DFT results

HSE06 on r²SCAN geometries run on amorphous InGaZnO4 (cooled at 3 K/ps), In atom (with a share of the trapped electrons; neighbours O at 2.09, 2.22, 2.32 and 2.33 Å; nearest metal Zn at 2.49 Å; 3.37 Å from the defect) at interstitial H (charge -1; as a hydroxyl; nearest metals Ga at 2.3 Å, Zn at 2.5 Å, Zn at 2.6 Å, In at 3.0 Å and Zn at 3.1 Å) (remark: such values missed their lab check, which had only other elements; a learned potential made the glass; it may ionize in a larger cell; metals trap two of the electrons, and in HSE06 such forms are almost never as stable as charge +1) finished: quadrupole coupling constant C_Q of ¹¹⁵In = -526 MHz, electric field gradient asymmetry parameter = 0.47